GGA-PBE predicts that hexagonal niobium monoarsenide (NbAs) [P-6m2, #187] has a heat of formation of -0.67 eV atom⁻¹.
GGA-PBE predicts that orthorhombic Sn2Ag2Au [Aea2, #41] (remark: doubtful: it includes the strain energy of another functional's geometry) has a heat of formation of 0.11 eV atom⁻¹.
GGA-PBEsol gives cubic Al4PbMgO8 [F-43m, #216] a heat of formation of -2.65 eV atom⁻¹.
GGA-PBEsol predicts that monoclinic ordered Hf0.5Ti0.5SnO4 [C2/m, #12] has a heat of formation of -2.57 eV atom⁻¹.